We ran rMS-RPBEl on a silver atom occupying a titanium lattice site (Ag_Ti) (6-fold site) in Ti2Ni (Fd-3m, No. 227) (1 in 16) (remark: doubtful: it includes the strain energy of another functional's geometry) and found that its ΔE_sub is 1.1 eV.

We ran HSE06 on the (010) surface of In4AlAsSb4 (Imm2) (9.0 Å film) and found that its calculated Eg (direct) is 1.214 eV.